Ba₃NaO₉Ta₂ (P-3m1), neutral Ba vacancy defect (Vac_Ba) (site 2 of 2), supercell size: 45 atoms by r2SCAN meta-GGA → mean outward displacement of first-shell atoms from the defect site 0.124 angstrom, maximum host-atom displacement 0.171 angstrom
AgO₃Se, neutral O vacancy defect (Vac_O) (3-fold site) in a sheet, supercell size: 20 atoms by HISS (remark: doubtful) → work function Φ 6.77 eV
AlGa₂RuSc₃Zn₂ (Amm2) by PET-MAD-S 1.6 (machine-learned potential) → transverse wave speed cT in a polycrystalline solid 2.869 km s⁻¹, Debye temperature ΘD from the average sound velocity 367.7 K
PPd₂Sn (Pnma), substitutional S impurity at the P site (S_P), site fraction 1/8 by DFT (PBEsol) → substitutional energy 0.44 eV
Bi₂FeInO₆ (R3), neutral O vacancy defect (Vac_O) (4-fold site), supercell size: 30 atoms by LAK → total spin moment per cell 15 μ_B, maximum local spin moment 4.124 μ_B
Pb₅SSe₅Sn (Pm) by r2SCAN meta-GGA → volume 28.8 Å3/atom
ordered Y₂Si₀.₅Ge₀.₅S (I-4m2), substitutional Bi impurity at the Ge site (Bi_Ge), site fraction 1/4 by SOGGA → average DOS within approximately ±0.4 eV of the Fermi level 0.215 states/eV per atom
Sc3AsTe (P21/m), (010) surface, 5.9 Å film by HSE06 hybrid DFT → work function Φ 3.31 eV
GeLaPRu₂ (I4mm) by r2SCAN meta-GGA → volume 17.9 Å3/atom
InSbSe (Cm), substitutional Te impurity at the Se site (Te_Se) (site 2 of 2), site fraction 1/12 by r²SCAN+D3(BJ) → substitutional energy 0.49 eV
NbIr2Cu, (100) film, about 8 Å thick ({110} on the underlying tetragonal axes) by HSEsol+SOC → work function Φ 4.60 eV
Co₃NbTi₂ (001) surface (Imma), film 17.6 angstroms in thickness by DFT (PBEsol) → surface formation energy 2.52 J m-2